At the TM level, Mg₄PdPtH₈ [Cmmm] (remark: doubtful: it includes the strain energy of another functional's geometry) shows a mixing energy relative to Mg₂PdH₄ and Mg₂PtH₄ in the I4/mmm structure of -0.513 meV per atom.